First-principles data

When triclinic InGa2AlSb3As (space group #1) is calculated with HISS, the hole effective mass (harmonic mean over directions) is 0.149 m₀, the modulus of rigidity (Hill average) is 37.05 GPa, the Hill Young's modulus EH is 92.35 GPa, the maximum zone-centre vibrational frequency of the computational cell is 334.1 cm^-1, the ΔH_mix relative to In3AlSb3As (Cm) and Ga3AlSb3As (Cm) is 6.486 meV per atom and the Poisson's ratio νH in the Hill approximation is 0.246.